tetragonal uranium iridium silicide UIrSi3 [I4mm, #107], (1 0 0) surface, 6.2 Å film; PBEsol+D3(BJ) (remark: doubtful: it includes the strain energy of another functional's geometry); γ_surf 2.34 J m-2